First-principles data

According to r2SCAN+rVV10, harmonic, cubic LiSr2CuH6 (space group Pm-3m, No. 221) has a r2SCAN wavenumber of the lowest Γ-point optical phonon (negative when imaginary) of 15 cm^-1, a highest optical phonon frequency at the Gamma point calculated with r2SCAN without LO/TO splitting of 1267 cm^-1, a r2SCAN frequency of the softest cell-doubling mode (imaginary shown as negative) of -38 cm^-1, a r²SCAN minimum phonon frequency (negative if imaginary, otherwise set to 0) of -38 cm^-1 and a maximum phonon frequency (r2SCAN) of 1267 cm^-1. At the r2SCAN+rVV10 level, orthorhombic TlAgSe (space group Pnma, No. 62) shows a lowest optical phonon frequency at Γ of 24 cm^-1, a top of the phonon spectrum at Γ with the LO–TO correction applied of 162 cm^-1 and an average frequency of the IR-active modes of 53 cm^-1. At the r2SCAN level, cubic PtSbAs (space group P213, No. 198) shows a theoretical band gap of 0.14 eV. According to r2SCAN, for the best-conducting or the mean polarisation, rhombohedral YThSbTe (space group R3m, No. 160) has a lowest plasmon energy for the most conductive or the average polarisation of 15.68 eV. According to G₀W₀@r2SCAN (with r2SCAN's spin-orbit coupling added), orthorhombic Cs2AuF (space group Cmcm, No. 63) has a theoretical minimum direct band gap (G0W0+SOC) of 3.03 eV and a theoretical G₀W₀+SOC gap difference E_g(direct) − E_g(fundamental) of 0.00 eV. At the r2SCAN level, hexagonal Hf2PbS (space group P-6m2, No. 187) shows a theoretical band gap of 0.00 eV. At the HSE06 level, triclinic In4Te4SeS (space group P1, No. 1) shows a theoretical E_g (direct) of 1.74 eV and a theoretical band-gap energy (incl. SOC) of 1.59 eV. At the r2SCAN level, cubic PaRe2 (space group Fd-3m, No. 227) shows a magnetization M of 0.00 μ_B/atom.